Calculated properties

bare (0001) face of ruthenium, reaction [CH3O3S]* + Hf(NMe2)4 → NMe2* + [CH3O3S]Hf(NMe2)3* (Hf(NMe2)4 = tetrakis(dimethylamido)hafnium) at a full inhibitor layer of methanesulfonic acid (bound by MeSO3H → CH3SO3* + ½ H2; 5.7 per nm²), 1.57 nm² cell, gas at 10 Pa / transition-state theory on r2SCAN+rVV10 (remark: not checked against measurements; a surface atom is drawn up, over an unknown barrier; from a constrained structure, not a true saddle; includes a rearrangement of the surface; with estimated vibrations) / log10 of the prefactor of the reaction from the adsorbed state in s⁻¹ (250 °C) 8.6 / log10 of the rate constant of the reaction from the adsorbed state in s⁻¹ (250 °C) -42.7
a-Si3N4 with 4.3 NH2/nm² and 4.3 NH/nm², reaction N-[C6H12BO2]* + MoCl5 → N-MoCl4* + [C6H12BO2]Cl at a full inhibitor layer of pinacolborane (bound by HBpin + H* → BC6H12O2* + H2; 1.7 per nm²), 1.16 nm² cell, gas at 10 Pa / transition-state theory on r2SCAN+rVV10 (remark: not checked against measurements; its edge-sharing tetrahedra may be unusually reactive; one patch of a glass that a learned potential made; the slab has a lower form; with estimated vibrations) / log10 of the prefactor of the reaction from the adsorbed state in s⁻¹ (400 °C) 11.6 / log10 of the rate constant of the reaction from the adsorbed state in s⁻¹ (400 °C) -4.0
amorphous WO3 with 4.1 OH per nm² (a model of tungsten's native oxide), reaction O-H* + RuO4 → O-RuO3(OH)*, 1.46 nm² cell, gas at 10 Pa / transition-state theory on r2SCAN+rVV10 (remark: this method missed its lab check on sticking probabilities; a lower path may exist; one patch of a glass that a learned potential made; with estimated vibrations) / log10 of the prefactor of the reaction from the adsorbed state in s⁻¹ (250 °C) 11.6 / log10 of the rate constant of the reaction from the adsorbed state in s⁻¹ (250 °C) 0.0
bare (111) face of copper, reaction HfCpCl3 → HfCl3* + C5H5* (HfCpCl3 = trichloro(cyclopentadienyl)hafnium) at a full inhibitor layer of aniline (bound by aniline → C6H6N* + ½ H2; 5.4 per nm²), 1.48 nm² cell, gas at 10 Pa / transition-state theory on r2SCAN+rVV10 (remark: not checked against measurements; a surface atom is drawn up, over an unknown barrier; from a constrained structure, not a true saddle; with estimated vibrations) / log10 of the prefactor of the reaction from the adsorbed state in s⁻¹ (250 °C) 12.7 / log10 of the rate constant of the reaction from the adsorbed state in s⁻¹ (250 °C) -21.0
amorphous SiO2 with 4.1 OH/nm², reaction [C2H3O2]* + Mo(NMe2)4 → NMe2* + [C2H3O2]Mo(NMe2)3 (Mo(NMe2)4 = tetrakis(dimethylamido)molybdenum) at a full inhibitor layer of acetic acid (bound by AcOH + OH* → C2H3O2* + H2O; 3.4 per nm²), less one molecule per cell,, 1.45 nm² cell, gas at 10 Pa / transition-state theory on r2SCAN+rVV10 (remark: not checked against measurements; from a constrained structure, not a true saddle; one patch of a glass that a learned potential made; the slab has a lower form; with estimated vibrations) / log10 of the prefactor of the reaction from the adsorbed state in s⁻¹ (250 °C) 13.1 / log10 of the rate constant of the reaction from the adsorbed state in s⁻¹ (250 °C) 5.8
AlN(0001), with NH2 on three in four of the top Al atoms and NH3 on the rest, carrying the product of Ru(tmm)(CO)3 → Ru(tmm)(CO)2* + CO, reaction Ru(tmm)(CO)2* + H2 → RuH(CO)2(tmm·H)* (and then RuC6H8O2 leaves to the gas), 1.00 nm² cell, gas at 10 Pa / transition-state theory on r2SCAN+rVV10 (remark: not checked against measurements; the polar slab has an unscreened field; the precursor's own reaction is doubtful; the saddle may be that of another motion) / log10 of the prefactor of the reaction from the adsorbed state in s⁻¹ (250 °C) 11.2 / log10 of the rate constant of the reaction from the adsorbed state in s⁻¹ (250 °C) 3.2
bare (110) face of tungsten, reaction MoF6 → MoF5* + F* at a full inhibitor layer of bis(dimethylamino)dimethylsilane (bound by SiMe2(NMe2)2 → SiC4H12N* + C2H6N*; 1.3 per nm²), 1.48 nm² cell, gas at 10 Pa / transition-state theory on r2SCAN+rVV10 (remark: not checked against measurements; an unconfirmed saddle; other bonds change too; the inhibitors move aside, over an unknown barrier; with estimated vibrations) / log10 of the prefactor of the reaction from the adsorbed state in s⁻¹ (400 °C) 13.2 / log10 of the rate constant of the reaction from the adsorbed state in s⁻¹ (400 °C) 11.6
amorphous HfO2 with 6.7 OH/nm², reaction O-H* + HfCp2Me2 → O-Hf(C5H5)Me2* + CpH (HfCp2Me2 = bis(cyclopentadienyl)dimethylhafnium) at a full inhibitor layer of (dimethylamino)trimethylsilane (bound by SiMe3(NMe2) + H* → SiC3H9* + C2H7N; 2.5 per nm²), less one molecule per cell,, 1.19 nm² cell, gas at 10 Pa / transition-state theory on r2SCAN+rVV10 (remark: not checked against measurements; from a constrained structure, not a true saddle; one patch of a glass that a learned potential made; with estimated vibrations) / log10 of the prefactor of the reaction from the adsorbed state in s⁻¹ (250 °C) 11.3 / log10 of the rate constant of the reaction from the adsorbed state in s⁻¹ (250 °C) -11.3
amorphous Al2O3 with 7.2 OH/nm², reaction O-H* + Mo(PhEt)2 → O-Mo(PhEt)(PhEt·H)* (Mo(PhEt)2 = bis(ethylbenzene)molybdenum) at a full inhibitor layer of bis(dimethylamino)dimethylsilane (bound by SiMe2(NMe2)2 + H* → SiC4H12N* + C2H7N; 1.8 per nm²), 1.11 nm² cell, gas at 10 Pa / transition-state theory on r2SCAN+rVV10 (remark: not checked against measurements; a spectator ligand has slipped on or left its metal; an unconfirmed saddle; crowded by its periodic images; one patch of a glass that a learned potential made; the slab has a lower form; with estimated vibrations) / log10 of the prefactor of the reaction from the adsorbed state in s⁻¹ (250 °C) 12.2 / log10 of the rate constant of the reaction from the adsorbed state in s⁻¹ (250 °C) -17.7
bare TiN(100), reaction [C6H5N]H* + WF6 → [C6H5N]WF5* + HF at a full inhibitor layer of aniline (bound by aniline → C6H6N* + ½ H2; 4.5 per nm²), less one molecule per cell,, 1.78 nm² cell, gas at 10 Pa / transition-state theory on r2SCAN+rVV10 (remark: not checked against measurements; from a constrained structure, not a true saddle; the adsorbed precursor is ionized, so this holds only at about one per cell; the top may be a constrained point on the way into the layer; with estimated vibrations) / log10 of the prefactor of the reaction from the adsorbed state in s⁻¹ (400 °C) 12.2 / log10 of the rate constant of the reaction from the adsorbed state in s⁻¹ (400 °C) 8.2
bare (110) face of molybdenum, reaction [C5H7O2]* + Ru(tmm)(CO)3 → [C5H7O2]Ru(tmm)(CO)2* + CO (Ru(tmm)(CO)3 = tricarbonyl(trimethylenemethane)ruthenium) at a full inhibitor layer of acetylacetone (enol) (bound by Hacac → C5H7O2* + ½ H2; 3.3 per nm²), 1.54 nm² cell, gas at 10 Pa / transition-state theory on r2SCAN+rVV10 (remark: not checked against measurements; a higher saddle may lie on the way; an unconfirmed saddle; with estimated vibrations) / log10 of the prefactor of the reaction from the adsorbed state in s⁻¹ (250 °C) 10.8 / log10 of the rate constant of the reaction from the adsorbed state in s⁻¹ (250 °C) -16.1
bare Pt(111), reaction MoCl5 → MoCl4* + Cl* at a full inhibitor layer of ethanol (bound by EtOH → C2H5O* + ½ H2; 4.2 per nm²), 1.67 nm² cell, gas at 10 Pa / transition-state theory on r2SCAN+rVV10 (remark: not checked against measurements; from a constrained structure, not a true saddle; the reference layer relaxed to a lower form; with estimated vibrations) / log10 of the prefactor of the reaction from the adsorbed state in s⁻¹ (400 °C) 13.2 / log10 of the rate constant of the reaction from the adsorbed state in s⁻¹ (400 °C) 9.4
hydroxylated m-ZrO2(-111) with 4.5 bridging OH/nm², reaction O-H* + Ru(tmm)(CO)3 → O-Ru(CO)3(tmm·H)* (Ru(tmm)(CO)3 = tricarbonyl(trimethylenemethane)ruthenium) at a full inhibitor layer of aniline (bound by aniline + OH* → C6H6N* + H2O; 2.3 per nm²), 1.33 nm² cell, gas at 10 Pa / transition-state theory on r2SCAN+rVV10 (remark: not checked against measurements; from a constrained structure, not a true saddle; the true top may be higher; with estimated vibrations) / log10 of the prefactor of the reaction from the adsorbed state in s⁻¹ (250 °C) 13.1 / log10 of the rate constant of the reaction from the adsorbed state in s⁻¹ (250 °C) -4.7
bare (0001) face of cobalt, reaction MoO2Cl2 → MoOCl2* + O*, 0.84 nm² cell, gas at 10 Pa / transition-state theory on r2SCAN+rVV10 (remark: this method missed its lab check on sticking probabilities; with estimated vibrations) / log10 of the prefactor of the reaction from the adsorbed state in s⁻¹ (250 °C) 13.2 / log10 of the rate constant of the reaction from the adsorbed state in s⁻¹ (250 °C) 5.5